Calculated properties

At the rev-vdW-DF2 level, atomic O adsorbed on Rh(211) precovered with 5.6 Cl per nm² (1.07 nm² cell) (remark: this method missed its lab check on clean surfaces) shows an E_f (vs. H₂O(g), H₂(g)) of 0.98 eV and a ΔΔE_ads vs. clean surface (positive = weaker binding) of 0.88 eV.
According to r²SCAN, the Ga_Si-Se_Si associate in diamond cubic elemental silicon [Fd-3m] (net spin 0 μB at charge +1 and 1 μB at charge 0) (remark: depends on the cell's size; such values missed their lab check) has a photoluminescence linewidth at 0 K for recombination of a conduction-band electron with the defect in charge state +1 of 0.06 eV and an emission FWHM at 0 K for hole capture in charge state 0 of 0.07 eV.
According to rev-vdW-DF2, an ordered monolayer of the aminosilane C15H35NOSi (O-H* + R-SiMe2(NMe2) → O-SiMe2R* + HNMe2, R = 11-hydroxyundecyl) on 4H-SiC(0001) with one OH on every top-layer Si atom (3.05 molecules per nm², 1 per cell) (remark: this kind of calculation missed its lab check; on the hexagonally stacked one of this polytype's two terraces; such changes were mostly too negative; the uncoated slab has two close forms, which differ in work function) has a coating-induced work function change Δφ from the vacuum level shift under flat-band conditions of -0.33 eV.
According to ωB97M-V/SMD//B3LYP-D4, Si–O bond cleavage in Si(OH)F₂-OSi(OH)₃ (SiO₂ cluster model) by HF with HCl in aqueous solution (3 further explicit waters, etchant at 1 mol/L, its parts already together, associative path) (remark: this method missed its lab check) has a ΔE_elec of the product complex vs. separated reactants of -59.9 kJ mol⁻¹.
At the PBEsol ΔSCF on r2SCAN+rVV10 geometries level, a C atom (bonded to 3 H, and to Al of the surface) of intact adsorbed GaMe3 on clean amorphous Al₂O₃ surface (coverage 0.90 per nm²) (remark: not checked against measurements; one small patch, and a learned potential made the glass; partly dissociated, with a bond stretched by over 18%; at best metastable, as a reacted form is lower) shows a C 1s core-level shift relative to C bonded to 3 H and Ga in gas-phase GaMe3 of 0.06 eV.
At the optB88-vdW//rev-vdW-DF2 level, the reaction Ta(CH3NCH2)(N(CH3)2)4* → Ta(N(CH3)2)4* + CH3NCH2* on N-terminated ε-TaN(10-11) (remark: the same calculation in rev-vdW-DF2 missed its lab check) shows a barrier height from the adsorbed reactant to the transition state of 0.24 eV.
At the r²SCAN level, polar Pca2₁ Hf₀.₅Zr₀.₅O₂ with cation-site fractions of 12.5% Sc and 6.25% W (stress-free, one quasi-random Hf13Zr13Sc4W2O64 cell, lowest unconstrained path found for polarization reversal in 32 formula units) (remark: not checked against measurements) shows a barrier height for polarization switching of 24.2 meV per formula unit.
At the r2SCAN + one-dimensional multiphonon theory with HSE06 coupling level, C_O in hafnium(IV) oxide (HfO₂) [Pca2₁] (on the O site with 4 Hf neighbours at a mean 2.18 Å, net spin 0 μB at charge +2 and 1 μB at charge +1, in a metastable form at charge +2) (remark: such values missed their lab check badly, and real capture can be far faster) shows a hole capture cross section by direct multiphonon emission at room temperature for the defect in charge state +1 of 1.2e-18 cm².
According to binary-encounter-Bethe (BEB) theory on G0W0 levels//ωB97X-D3(BJ), gaseous F2 (name: fluorine) (remark: not checked against measurements) has a total electron ionization cross section at 20 eV of 0.194 Å², a total electron ionization cross section at 30 eV of 0.952 Å², a total electron ionization cross section at 50 eV of 1.88 Å², a total electron ionization cross section at 70 eV of 2.33 Å², a total electron ionization cross section at 100 eV of 2.58 Å² and a total electron ionization cross section at 200 eV of 2.47 Å².
At the CCSD(T)//ωB97X-D3(BJ) level, the gas-phase dissociative ionization e⁻ + SnMe3(NCO) → SnMe3 + NCO⁺ + 2 e⁻ (remark: not checked against measurements) shows a thermochemical threshold E_th(0 K) of 15.95 eV.
At the r²SCAN level, Coᵢ in IGZO (ZnInGaO₄) [R3m] (remark: a lower state may be missing) shows a no. of unpaired e⁻ (charge +2) of 3, a no. of unpaired e⁻ (charge +1) of 2, a local magnetic moment on the Co atom in charge state +2, within its PAW sphere of 2.57 Bohr magnetons and a local magnetic moment on the Co atom in charge state +1, within its PAW sphere of 1.94 Bohr magnetons.
According to r2SCAN+rVV10//rev-vdW-DF2, CH₃CH₂I adsorbed on Mo(110) with a precoverage of 1.7 C₆H₆ nm⁻² (1.75 nm² cell) (remark: the same calculation in rev-vdW-DF2 missed its lab check on clean surfaces; the clean surface's cell may differ in width) has a ΔΔE_ads vs. clean surface (positive = weaker binding) of 0.14 eV.